| Compound | Symmetry | System | Theory | E(ε) − E(0) [meV/atom] | τ [GPa] |
|---|---|---|---|---|---|
| C₃H₉ClSi | P2₁/m | [001], [010] shear strain component = +5.4% | rVV10 | 0.270 | 0.175 |